compound, space group, case, theory, bulk modulus K [GPa], measured
As2Ga4NSb, "I-42m, No. 121", -, PET-OMat-S (machine-learned potential), 71, -
ordered Sc0.625In0.375N, "Pmmm, No. 47", -, DFT-PBEsol, 199, -
ordered Ga0.5Al0.5Sb, "Pmc2_1, No. 26", -, PET-MAD-S 1.6+D3(BJ) (machine-learned potential), 52, -
Nb2Ru, "I4/mcm, No. 140", -, MACE-MPA-0 (machine-learned potential), 210, -
Au3GaSr2, "Pmm2, No. 25", -, DFT-HSE06, 46, -
As2MoTa, "Imm2, No. 44", -, PET-OMAD-S (machine-learned potential), 183, -
C2MoV3, "P-3m1, No. 164", -, PET-OMat-S (machine-learned potential), 216, -
Ge4Pb3Si, "Pmm2, No. 25", -, DFT-PBEsol, 48, -
In3Al2P3As2, R3m, -, DFT-PBEsol, 69, -
Ag3Nb4, "P6/mmm, No. 191", -, DFT-HSE06, 158, -
ordered Sc0.5Al0.5N, "R3m, No. 160", -, DFT-PBEsol, 167, -
SrPb4Se4S, Immm, -, DFT-HSE06, 51, -
N3Sc2Zr, "P-3m1, No. 164", -, DFT-PBEsol, 231, -
GaSb, -, at 1 GPa, PET-OMAD-S (machine-learned potential), 53, "GaSb (zincblende, F-43m) at ambient pressure: bulk modulus = 56.35 GPa (single crystal, 300 K)"
Al5Ge3, "P1, No. 1", -, DFT-PBEsol, 56, -
TaWMoRh, P4mm, -, DFT-PBEsol, 272, -
BaLaTi2O6, P4/mmm, -, DFT-PBEsol, 189, -
Ag3NbS2Te2, "C2, No. 5", -, DFT-r2SCAN, 45, -
Br5ClMgPb2, "Cm, No. 8", -, DFT-PBEsol, 17, -
AlC4Hf2Ta, "Pmmm, No. 47", -, DFT-PBEsol, 248, -
Al6AsP3Sb2, "P1, No. 1", -, PET-MAD-S 1.6+D3(BJ) (machine-learned potential), 68, -
N2ScY, "P-3m1, No. 164", -, DFT-PBEsol, 188, -
Pb3PtS7Te, "R3m, No. 160", -, rev-vdW-DF2, 27, -
F3IPdRb2, "Amm2, No. 38", -, PET-MAD-S 1.6+D3(BJ) (machine-learned potential), 27, -
BiIn6Sb2SeTe2, "C2/m, No. 12", -, PET-MAD-S 1.6 (machine-learned potential), 50, -
AuCa3Pd2, "P4/mmm, No. 123", -, MACE-MPA-0 (machine-learned potential), 53, -
Ca2CuGa, "Fm-3m, No. 225", -, DFT-PBEsol, 43, -
NbNiSn, P63/mmc, -, DFT-PBEsol, 175, -
H2HfTe, "I4mm, No. 107", -, DFT-PBEsol, 86, -
AuIn2Pd5, "I4/mmm, No. 139", -, PET-OMAD-S (machine-learned potential), 157, -
RbAuF6, R-3m, -, DFT-HSE06, 13, -
MgCu2In, P4/mmm, -, PET-OMat-S (machine-learned potential), 77, -